Calculated properties

Task: estimate the PBEsol, with independent particles result for hexagonal Ni₆Si₂B (P-62m, no. 189) (gap: HSE06, wavelength: 193, period: 100, width: 30, height: 150).
Answer: refractive index n of the film at 193 nm 2.07 and k_film(193 nm) 2.27

Task: estimate the r2SCAN+rVV10, with independent particles result for chalcopyrite MgSnSb₂ (gap: own, wavelength: 193, period: 100, width: 30, height: 150).
Answer: refractive index n of the film at 193 nm 0.93 and k_film(193 nm) 2.16

Q: What does r2SCAN with the gap of HSE06, with independent particles give for monoclinic Mn₂VO₅ (C2/c, no. 15) (gap: HSE06, wavelength: 193, period: 100, width: 30, height: 300)?
A: The refractive index n of the film at 193 nm is 2.01 and the k_film(193 nm) is 1.13.

Task: estimate the PBEsol, with independent particles result for ullmannite-type PdSbS (gap: HSE06, wavelength: 193, period: 100, width: 30, height: 150).
Answer: refractive index n of the film at 193 nm 1.75 and k_film(193 nm) 1.70

Q: What does r2SCAN+U with the gap of VASP's G0W0@r2SCAN, with independent particles give for CaNi(CO3)2 (R-3) (gap: G0W0, wavelength: 193, period: 100, width: 30, height: 150)?
A: The refractive index n of the film at 193 nm is 1.93 and the k_film(193 nm) is 0.21.

Task: estimate the r2SCAN, with independent particles result for orthorhombic VNiSi (Pnma, no. 62) (gap: HSE06, wavelength: 193, period: 40, width: 12, height: 150).
Answer: refractive index n of the film at 193 nm 1.89 and k_film(193 nm) 1.92

Task: estimate the r2SCAN with the gap of VASP's G0W0@r2SCAN, with independent particles result for Y2Mn2O7 (Fd-3m) (gap: G0W0, wavelength: 193, period: 100, width: 30, height: 150).
Answer: refractive index n of the film at 193 nm 1.78 and k_film(193 nm) 1.27

Q: What does r2SCAN+rVV10, with independent particles give for orthorhombic CsAuP (Cmce, no. 64) (gap: own, wavelength: 193, period: 100, width: 30, height: 150)?
A: The refractive index n of the film at 193 nm is 1.33 and the k_film(193 nm) is 1.45.